DFT results

ZnNiF5 (space group P2_1/c); r²SCAN+U; net moment: 0.00 μB/atom
MnTi3S6 (space group P-31c); r²SCAN; net moment: 0.32 μB/atom